Task: estimate the DFT-LDA result for Ta2Co intermetallic (I4/mcm).
Answer: DOS within ~0.2 eV of EF 0.874 states/eV per atom

Task: estimate the revPBE result for CuAl2 intermetallic (P-3m1).
Answer: DOS within ~0.2 eV of EF 0.276 states/eV per atom and average Fermi velocity 9.556 10⁵ m/s

Q: What does r2SCAN meta-GGA give for chromium hafnium titanium nitride (Cr2HfTiN4) (P2/m) (remark: doubtful)?
A: The DOS within ~0.2 eV of EF is 0.240 states/eV per atom, the electron spin polarization in an energy window around EF is -71.34 % and the largest local magnetic moment (spin contribution) is 2.574 μ_B.

Q: What does r2SCAN meta-GGA give for ErGa3 intermetallic (Pm-3m) (at p = 15 GPa)?
A: The DOS within ~0.2 eV of EF is 1.806 states/eV per atom, the average Fermi velocity is 1.573 10⁵ m/s, the electron spin polarization in an energy window around EF is -86.74 % and the largest local magnetic moment (spin contribution) is 2.689 μ_B.

Task: estimate the GGA-PBE result for LaYRu4Sb4 (C2/m) (-0.75% uniaxial strain along [001]).
Answer: DOS within ~0.2 eV of EF 0.477 states/eV per atom, E(ε) − E(0) 0.406 meV per atom and uniaxial stress (+ tensile, − compressive) -0.745 GPa

Q: What does GGA-PBE give for NbW2Mo2 intermetallic (Fmmm) (+2% [100] uniaxial strain, lateral dimensions fixed)?
A: The DOS within ~0.2 eV of EF is 0.495 states/eV per atom, the E(ε) − E(0) is 8.229 meV per atom and the uniaxial stress (+ tensile, − compressive) is 8.376 GPa.

Task: estimate the GGA-PBE result for PdAuAg2 intermetallic (Pmm2) (remark: doubtful: the k-mesh, or the interpolation on it, may be too coarse).
Answer: DOS within ~0.2 eV of EF 0.312 states/eV per atom and average Fermi velocity 9.089 10⁵ m/s

Task: estimate the GGA-PBE result for Sn5Ge (F222) (-1% biaxial strain in the (001) plane).
Answer: DOS within ~0.2 eV of EF 0.429 states/eV per atom